{"formula": "N on O's site in amorphous In-Ga-Zn oxide (In:Ga:Zn = 1:1:2)", "case": "at an O site originally bonded to Zn at 1.96 Å, Zn at 1.97 Å, Zn at 2.12 Å, In at 2.17 Å", "xc": "DD-PBE0", "remark": "a learned potential made the glass; not checked against measurements, and a related check on crystals missed; one site in one model", "(+/-) transition level below the conduction band [eV]": 1.65, "(+/-) transition level above the valence band [eV]": 1.73}
{"formula": "gaseous GaH3(SMe2)", "case": "name: (dimethyl sulfide)trihydridogallium", "xc": "r²SCAN-D4//ωB97X-D3(BJ)", "remark": "not checked against measurements", "vertical ionization potential [eV]": 9.40}
{"formula": "amorphous TiO2 with 4.1 OH per nm²", "case": "reaction C3H9Si* + H2 → C3H10Si + H* at a full inhibitor layer of (dimethylamino)trimethylsilane (bound by SiMe3(NMe2) + H* → SiC3H9* + C2H7N; 3.4 per nm²), 1.46 nm² cell", "xc": "r²SCAN+rVV10", "remark": "this method missed its lab check on layers' densities and losses; one patch of a glass that a learned potential made", "Ea from the adsorbed state [eV]": 2.19, "transition-state energy relative to the separated reactants [eV]": 2.10, "ΔE_rxn (separated reactants → adsorbed products) [eV]": 0.76, "net reaction energy with reactants and products at infinite separation [eV]": 1.06, "E_des of the gaseous product [eV]": 0.30}
{"formula": "4H-SiC", "sg": "P63mc", "case": "Cl on C's site next to P on C's site, 4H polytype, charge -1, C1 symmetry, local vibrational mode: the 2nd highest of 2, in a phonon gap", "xc": "RPBE at r²SCAN's lattice", "remark": "its lab check passed, but had no case like this", "mode frequency (harmonic) [cm-1]": 635}